compound; theory; a-axis lattice constant [Å]; experimental value
zinc-blende ZnSe; r²SCAN; 5.666; a = 5.668 Å (cubic, 300 K)